Computed values

OH-terminated α-cristobalite SiO2(101) bearing 4.9 single Si–OH groups per square nanometer, Mo atom (in CH3Cl3Mo; bonded to C and 3 Cl, and to O of the surface) of the adsorbed product of the step O-MoCl4* + AlMe3 → O-MoMeCl3* + AlMe2Cl (earlier: MoCl5 binds at O-H and loses Cl as HCl), θ = 0.61 nm⁻² by r2SCAN+rVV10 (remark: the product may have lower forms) → Mo-C bond distance 2.09 Å, smallest bond length d(Mo–Cl) 2.27 Å, largest bonded Mo–Cl distance 2.39 Å, Mo–O(surf) bond length 1.80 Å, height z (z = 0 at the top heavy atom of the adsorbate-free surface) 1.4 Å